DFT results

| Formula | Space group | Theory | Result |
|---|---|---|---|
| SrMnOS | Cmc2<sub>1</sub>, no. 36 | r²SCAN | net moment 0.00 μB/atom |
| MgZr<sub>2</sub>Al | P4/mmm, no. 123 | r²SCAN | colour CIELAB (L*) 77; colour CIELAB (a*) 0.00; colour CIELAB (b*) 1; colour CIELAB (C*) 1 |
| NiScF<sub>5</sub> | C2/c, no. 15 | r2SCAN+U | field gradient Vzz (Ni) 3.55 ×10²¹ V/m²; field gradient's asymmetry (Ni) 0.52; quadrupole coupling size (Ni) 13.9 MHz; highest NQR line (Ni) 7.25 MHz; field gradient Vzz (Sc) -5.58 ×10²¹ V/m²; field gradient's asymmetry (Sc) 0.63 |
| Y<sub>6</sub>Au<sub>2</sub>C | P2<sub>1</sub>/c, no. 14 | r²SCAN | plasma frequency 1.58 eV; rms Fermi velocity 1.44 ×10⁵ m/s; resistivity times mean free path 31.6 ×10⁻¹⁶ Ω m²; lowest plasma frequency 1.37 eV; highest plasma frequency 1.75 eV; resistivity times mean free path along best axis 25.5 ×10⁻¹⁶ Ω m² |
| YFeAl | Amm2, no. 38 | r²SCAN | bulk modulus 82 GPa |
| Ca<sub>3</sub>AuSn<sub>2</sub> | P4/mmm, no. 123 | r²SCAN | unscreened plasma energy of free electrons 5.49 eV; least unscreened plasma energy over polarisations 3.07 eV; lowest plasmon 11.94 eV; plasmonic quality −ε1/ε2 at 633 nm 0.72; sunlight absorbed by an opaque piece 32 %; daylight through a 10 nm film 40 % |
| Ba<sub>4</sub>YPt<sub>3</sub>O<sub>12</sub> | C2/m, no. 12 | r²SCAN | electrons per atom (filled shells, O 2p) 5.0; band centre from the Fermi level (filled shells, O 2p) -2.97 eV |
| RbNaB<sub>2</sub>Cl<sub>8</sub> | R-3m, no. 166 | r2SCAN+rVV10 shifted to the HSE06 gap | refractive index at long wavelengths 1.67; electronic permittivity 2.79; refractive index at 589 nm 1.69; birefringence at long wavelengths 0.002; birefringence at 589 nm 0.002; Abbe number 56 |
| Zr<sub>5</sub>InSi<sub>3</sub> | P6<sub>3</sub>/mcm, no. 193 | r²SCAN | energy of formation -0.64 eV/atom |
| MgCoIn | Pmmm, no. 47 | r2SCAN+SOC | orbital moments (spins along c, Co) 0.097 μB; orbital moments (spins along a, Co) 0.080 μB |
| RbIn(PO<sub>4</sub>)(OH) | P4<sub>3</sub>2<sub>1</sub>2, no. 96 | r²SCAN | nearest neighbours (H–O) 0.97 Å; nearest neighbours (P–O) 1.54 Å; nearest neighbours (In–O) 2.13 Å; nearest neighbours (Rb–O) 2.77 Å |
| Cu<sub>3</sub>(SeO<sub>3</sub>)<sub>2</sub>Cl<sub>2</sub> | P-1, no. 2 | r²SCAN | hole mass (at 6° from the normal to the ac plane) 2.6 m_e; hole mass (at 6° from [101]) 7.5 m_e; hole mass (at 20° from [10−1]) 44 m_e |